PtAg2NiSi4 (space group Pm, No. 6) was studied in PBE, where its mean distance from the Ag site to its 10 nearest neighbours equals 2.925 Å.